First-principles data

| crystal | system | theory | remark | core-level O 1s binding energy (from the vacuum level of the adsorbate-free surface, calibrated to one measured line) [eV] | core-level O 1s binding-energy shift (relative to the substrate's own line) [eV] |
|---|---|---|---|---|---|
| α-cristobalite SiO2(101) surface with 4.9 single silanol groups per nm² | surface O atom (bonded to H and Si, and to Hf of the adsorbate; level with the adsorbate-free surface's top heavy atom) beside the adsorbed product of the step O-HfCl3* + tBuOH → O-HfCl2(OtBu)* + HCl (earlier: HfCl4 binds at O-H and loses Cl as HCl), coverage 0.61 per nm² | PBEsol ΔSCF on r2SCAN+rVV10 geometries | its lab check passed, but had no case like this; the product may have lower forms | 539.23 | 1.29 |
| OH-terminated amorphous Al2O3 (7.2 OH nm⁻²) | O atom (bonded to H and C; accepting an H bond from O, donating an H bond to O) of intact adsorbed tBuCOOH, coverage 0.90 per nm² | HSE06 ΔSCF on r2SCAN+rVV10 geometries | one small patch, and a learned potential made the glass; the surface is metastable, as it has a lower form | 539.18 | 3.19 |